DFT results

Q: What does r²SCAN give for a neutral Si vacancy (site 9 of 9) in SnSi3 [Pm] (24-atom cell)?
A: The average nearest-neighbor outward relaxation at the defect site is -0.454 Å and the maximum host-atom displacement Δr_max is 2.256 Å.

Task: estimate the r²SCAN result for a neutral Y vacancy in YAu5 [F-43m] (24-atom cell).
Answer: average nearest-neighbor outward relaxation at the defect site -0.008 Å and maximum host-atom displacement Δr_max 0.488 Å

Task: estimate the r²SCAN result for neutral Mg on the Y site in Cu2MgY2 [P4/mbm] (30-atom simulation cell).
Answer: average nearest-neighbor outward relaxation at the defect site -0.082 Å and maximum host-atom displacement Δr_max 0.090 Å

Q: What does GGA-PBEsol give for neutral Ge on the Sn site (site 2 of 3) in Ge3Se5Sn3Te [P3m1] (36-atom simulation cell)?
A: The average nearest-neighbor outward relaxation at the defect site is -0.103 Å and the maximum host-atom displacement Δr_max is 0.130 Å.

Task: estimate the r²SCAN+D3(BJ) result for neutral S on the W site (next to 6 Se) in S2Se2VW [P3m1] (36-atom simulation cell).
Answer: average nearest-neighbor outward relaxation at the defect site 0.107 Å and maximum host-atom displacement Δr_max 0.213 Å

Q: What does r²SCAN give for a neutral Hf-site vacancy in GaHfRh2 [I4/mmm] (32-atom simulation cell)?
A: The average nearest-neighbor outward relaxation at the defect site is -0.052 Å and the maximum host-atom displacement Δr_max is 0.121 Å.

Q: What does r²SCAN give for neutral Ag on the Ga site in ordered AgIn0.5Ga0.5Te2 [I-42m] (32-atom simulation cell)?
A: The average nearest-neighbor outward relaxation at the defect site is 0.080 Å and the maximum host-atom displacement Δr_max is 0.149 Å.

Q: What does r²SCAN give for a neutral Ti vacancy in Ti4Nb4Rh [I4/mmm] (27-atom cell)?
A: The average nearest-neighbor outward relaxation at the defect site is -0.031 Å and the maximum host-atom displacement Δr_max is 0.248 Å.

Task: estimate the r²SCAN result for neutral Sc on the Zn site in AlCuScZn [F-43m] (32-atom simulation cell).
Answer: average nearest-neighbor outward relaxation at the defect site 0.088 Å and maximum host-atom displacement Δr_max 0.107 Å

Task: estimate the GGA-PBEsol result for a neutral N-site vacancy (site 5 of 6) in CdK2N12 [C2/m] (45-atom simulation cell).
Answer: average nearest-neighbor outward relaxation at the defect site -0.608 Å and maximum host-atom displacement Δr_max 0.990 Å

Q: What does r²SCAN give for a neutral Au-site vacancy in AuCl6CuRb2 [I4/mmm] (40-atom simulation cell)?
A: The average nearest-neighbor outward relaxation at the defect site is 0.405 Å and the maximum host-atom displacement Δr_max is 0.492 Å.

Q: What does r²SCAN+D3(BJ) give for neutral Ga on the Se site (site 2 of 3) in ordered GaTe0.125Se0.375S0.5 [Pm] (32-atom simulation cell)?
A: The average nearest-neighbor outward relaxation at the defect site is 0.071 Å and the maximum host-atom displacement Δr_max is 0.141 Å.